Ru_5 adsorbed on pristine CoSi2(111) with an outermost Si-Co-Si trilayer, minimum-energy piled-up or vertical arrangement | r2SCAN+rVV10 | closest Ru···Ru contact within the cluster: 2.37 Å | shortest interatomic distance to Si in the surface: 2.33 Å | overall charge state of the cluster from Bader charge analysis: -1.36 e | net spin magnetisation of the cluster by Hirshfeld partitioning: 3.9 μB | E_adh, frozen free-cluster reference (positive = bound): 15.59 eV
a 2-atom Ru cluster on Si(100)-(2×1), with one OH and one H on each dimer, and every OH on the same side of the row, lowest form found, including any reaction with the surface | r2SCAN+rVV10 (remark: an atom lies within the surface; it reacts with the surface, and a lower structure may well be missing) | closest Ru···Ru contact within the cluster: 3.12 Å | shortest interatomic distance to Si in the surface: 2.25 Å | overall charge state of the cluster from Bader charge analysis: -2.02 e | net spin magnetisation of the cluster by Hirshfeld partitioning: 0.0 μB | E_adh, frozen free-cluster reference (positive = bound): 9.14 eV